| formula | case | theory | remark | result |
|---|---|---|---|---|
| amorphous Si3N4 with 4.3 NH2 and 4.3 NH per nm², carrying the product of N-H* + MoO2(acac)2 → N-MoO2(acac)* + Hacac | reaction MoO2(acac)* + H2 → MoHO2* + Hacac, cell footprint 2.33 nm², gas pressure set to 10 Pa | transition-state theory on r2SCAN+rVV10 | not checked against measurements; its edge-sharing tetrahedra may be unusually reactive; one patch of a glass that a learned potential made; the precursor's own reaction is doubtful; the reference surface relaxed to a lower form; the slab has a lower form | Arrhenius activation energy for reaction from the adsorbed state (250 °C) 1.36 eV; lg(A/s⁻¹) for the forward reaction of the adsorbed reactant, T = 250 °C 10.1; log10 of the rate constant from the adsorbed state in s⁻¹ at 250 °C -2.9; log10 of the reverse rate constant in s⁻¹ at 250 °C 10.4; log10 of the probability of reaction per gas-surface collision at 250 °C -15.6 |
| a-SiO₂ (4.1 OH/nm²) | reaction O-H* + MoO2Cl2 → O-MoO2Cl* + HCl at a full inhibitor layer of (dimethylamino)dimethyl(octyl)silane (bound by SiMe2(nOct)(NMe2) + H* → SiC10H23* + C2H7N; 2.8 per nm²), cell footprint 1.45 nm², gas pressure set to 10 Pa | transition-state theory on r2SCAN+rVV10 | not checked against measurements; an unconfirmed saddle; one patch of a glass that a learned potential made; the slab has a lower form; with estimated vibrations | Arrhenius activation energy for reaction from the adsorbed state (400 °C) 2.05 eV; lg(A/s⁻¹) for the forward reaction of the adsorbed reactant, T = 400 °C 12.4; log10 of the rate constant from the adsorbed state in s⁻¹ at 400 °C -3.0; log10 of the reverse rate constant in s⁻¹ at 400 °C 9.3; log10 of the probability of reaction per gas-surface collision at 400 °C -15.4 |
| bare Cu(111) | reaction Ru(C6H6)(chd) → C12H13Ru* + H* (by C-H scission; Ru(C6H6)(chd) = (benzene)(1,3-cyclohexadiene)ruthenium) at a full inhibitor layer of butanethiol (bound by BuSH → C4H9S* + ½ H2; 6.1 per nm²), 1.48 nm² cell, gas at 10 Pa | transition-state theory on rev-vdW-DF2//r2SCAN+rVV10 | not checked against measurements; a surface atom is drawn up, over an unknown barrier; from a constrained structure, not a true saddle; with estimated vibrations | Arrhenius activation energy for reaction from the adsorbed state (250 °C) 4.37 eV; log10 of the rate constant from the adsorbed state in s⁻¹ at 250 °C -28.6; log10 of the probability of reaction per gas-surface collision at 250 °C -44.3 |
| a-HfO₂ (6.7 OH/nm²) | reaction O-H* + LaCp3 → O-La(C5H5)2* + CpH (LaCp3 = tris(cyclopentadienyl)lanthanum), cell footprint 1.19 nm², gas pressure set to 10 Pa | transition-state theory on HSE06-D3(BJ)//r2SCAN+rVV10 | r2SCAN+rVV10 missed its lab check on sticking probabilities; one patch of a glass that a learned potential made | Arrhenius activation energy for reaction from the adsorbed state (250 °C) 0.38 eV; log10 of the rate constant from the adsorbed state in s⁻¹ at 250 °C 8.9; log10 of the reverse rate constant in s⁻¹ at 250 °C 6.0; log10 of the probability of reaction per gas-surface collision at 250 °C 0.0 |
| Mo(110) (clean surface) | reaction C3H9Si* + H2 → C3H10Si + H* at a full inhibitor layer of (diethylamino)trimethylsilane (bound by SiMe3(NEt2) → C4H10N* + SiC3H9*; 1.3 per nm²), cell footprint 1.54 nm², gas pressure set to 10 Pa | transition-state theory on optB88-vdW//r2SCAN+rVV10 | r2SCAN+rVV10 missed its lab check on layers' densities and losses; a barrierless path may exist; a lower path may exist; the saddle may be that of another motion | Arrhenius activation energy for reaction from the adsorbed state (250 °C) 0.69 eV; log10 of the rate constant from the adsorbed state in s⁻¹ at 250 °C 6.5; log10 of the probability of reaction per gas-surface collision at 250 °C -8.4 |
| amorphous MoO₃ surface bearing 4.1 OH groups per square nanometer, a model of the native oxide on Mo metal | reaction [C2H5O]* + MoO2Cl2 → Cl* + [C2H5O]MoO2Cl at a full inhibitor layer of ethanol (bound by EtOH + OH* → C2H5O* + H2O; 3.4 per nm²), less one molecule per cell,, cell footprint 1.46 nm², gas pressure set to 10 Pa | transition-state theory on r2SCAN+rVV10 | not checked against measurements; from a constrained structure, not a true saddle; one patch of a glass that a learned potential made; the constraint may raise the top; the products lie above the transition state; with estimated vibrations | Arrhenius activation energy for reaction from the adsorbed state (400 °C) 0.37 eV; lg(A/s⁻¹) for the forward reaction of the adsorbed reactant, T = 400 °C 13.2; log10 of the rate constant from the adsorbed state in s⁻¹ at 400 °C 10.4; log10 of the probability of reaction per gas-surface collision at 400 °C -1.5 |
| clean TiN(100) | reaction [C6H6N]* + WCl5 → Cl* + [C6H6N]WCl4 at a full inhibitor layer of aniline (bound by aniline → C6H6N* + ½ H2; 4.5 per nm²), cell footprint 1.78 nm², gas pressure set to 10 Pa | transition-state theory on optB88-vdW//r2SCAN+rVV10 | not checked against measurements; from a constrained structure, not a true saddle; its electronic state is in doubt; the adsorbed precursor is ionized, so this holds only at about one per cell; the top may be a constrained point on the way into the layer; with estimated vibrations | Arrhenius activation energy for reaction from the adsorbed state (400 °C) 1.98 eV; log10 of the rate constant from the adsorbed state in s⁻¹ at 400 °C -3.8 |
| wurtzite CoO(0001) with 5.7 bridging OH per nm² (a model of cobalt's native oxide) | reaction Mo(C6H6)2 → Mo(C6H6)* + C6H6, 1.40 nm² cell, gas at 10 Pa | transition-state theory on HSE06-D3(BJ)//r2SCAN+rVV10 | r2SCAN+rVV10 missed its lab check on sticking probabilities; a lower path may exist | Arrhenius activation energy for reaction from the adsorbed state (250 °C) 1.06 eV; log10 of the rate constant from the adsorbed state in s⁻¹ at 250 °C 2.7; log10 of the reverse rate constant in s⁻¹ at 250 °C 10.7 |